Ti2NiCoO6 (R3), under uniaxial strain of +3.6% in the [0001] direction, other dimensions fixed by PET-OMat-S (machine-learned potential) (remark: not the ground state) -> strain energy per atom 9.955 meV atom⁻¹, uniaxial normal stress (compression negative) 8.354 GPa
Al2ScYN4 (P2/m), -1% isotropic strain within the (001) plane by SevenNet-0 (machine-learned potential) -> strain energy per atom 2.914 meV atom⁻¹, mean biaxial stress (tension positive) -4.332 GPa
LuNiFeO4 (R3m), -3% biaxial strain in the (0001) plane by PET-OMat-S (machine-learned potential) -> strain energy per atom 19.06 meV atom⁻¹, mean biaxial stress (tension positive) -8.541 GPa
Ba2SrPbHf4O12 (I4/mmm), -2.4% uniaxial strain along [100], other dimensions held by PET-OMat-S (machine-learned potential) -> strain energy per atom 7.761 meV atom⁻¹, uniaxial normal stress (compression negative) -7.301 GPa
Ni3Pd2RuFe2 (Pmm2), -0.75% isotropic strain within the (010) plane by PET-OMat-S (machine-learned potential) -> strain energy per atom 1.154 meV atom⁻¹, mean biaxial stress (tension positive) -1.891 GPa
zinc-blende GaAs, uniaxial [111] strain of +2% by vdW-DF-cx -> strain energy per atom 3.605 meV atom⁻¹, uniaxial normal stress (compression negative) 2.375 GPa
MoVN2 (P-6m2), +2% isotropic strain within the (0001) plane by MACE-MPA-0 (machine-learned potential) -> strain energy per atom 12.48 meV atom⁻¹, mean biaxial stress (tension positive) 10.01 GPa
liberite (BeLi2SiO4), uniaxial [010] strain of +1.5% by CHGNet 0.3.0+D3(BJ) (machine-learned potential) -> strain energy per atom 0.725 meV atom⁻¹, uniaxial normal stress (compression negative) 1.810 GPa
Ru2GeSi (P21), +1.5% isotropic strain within the (001) plane by DFT (PBEsol) -> strain energy per atom 5.039 meV atom⁻¹, mean biaxial stress (tension positive) 3.936 GPa
CaCu5-type Ni5La, ε_biax = +3% in the (11-20) plane, all other strains zero by DFT (PBEsol) (remark: doubtful) -> strain energy per atom 24.26 meV atom⁻¹
cubic SrTiO3 (Pm-3m), +2% uniaxial strain along [001] by DFT (PBE) -> strain energy per atom 3.618 meV atom⁻¹, uniaxial normal stress (compression negative) 4.850 GPa
TiPtSi (Pnma), +1% biaxial strain in the (010) plane by PET-MAD-S 1.6 (machine-learned potential) -> strain energy per atom 2.508 meV atom⁻¹, mean biaxial stress (tension positive) 2.612 GPa